Computed values

* trigonal ordered In$_{0.5}$Ga$_{0.5}$P [P3m1, trigonal], neutral phosphorus vacancy (V$_{P}$) (next to 3 Ga and 1 In), 36-atom supercell, referenced to the pure elements: PET-OMat-S (machine-learned potential) ΔE$_{f}$ 2.75 eV
* HfZr2TiN2 [Amm2], neutral Ti vacancy, 24-atom cell, from the pure elements: MACE-MPA-0 (machine-learned potential) ΔE$_{f}$ 3.10 eV
* tetragonal CoZnTe$_{2}$ [P$\bar{4}$m2, tetragonal], neutral tellurium vacancy (V$_{Te}$), +3% biaxial (001) strain, 32-atom supercell, elemental reference states: r2SCAN (remark: doubtful: it includes the strain energy of another functional's geometry) ΔE$_{f}$ 3.63 eV
* B2 CsI, neutral native cesium interstitial (Cs$_{i}$), 32-atom host supercell, Cs-rich regime: PET-OMat-S (machine-learned potential) ΔE$_{f}$ 1.36 eV
* tetragonal LiGaTe$_{2}$ [P$\bar{4}$m2, tetragonal], neutral native tellurium interstitial (Te$_{i}$), 32-atom supercell, referenced to the pure elements: MACE-MPA-0 (machine-learned potential) ΔE$_{f}$ 1.03 eV
* trigonal TaSn$_{2}$S$_{6}$ [P$\bar{3}$m1, trigonal], neutral tin antisite on the sulfur site (Sn$_{S}$) (site 1 of 3), 36-atom supercell, referenced to the pure elements: PBE+D3(BJ) ΔE$_{f}$ 1.91 eV
* trigonal ordered NbSe$_{1.75}$Te$_{0.25}$ [P3m1, trigonal], neutral selenium vacancy (V$_{Se}$) (site 5 of 7), 36-atom supercell, referenced to the pure elements: PW91 (remark: doubtful: it includes the strain energy of another functional's geometry) ΔE$_{f}$ 2.21 eV
* orthorhombic ordered Ge$_{0.5}$Si$_{0.5}$O$_{2}$ [C222$_{1}$, orthorhombic], neutral lithium interstitial (Li$_{i}$), 24-atom supercell, referenced to the pure elements: LDA (remark: doubtful: it includes the strain energy of another functional's geometry) ΔE$_{f}$ -0.88 eV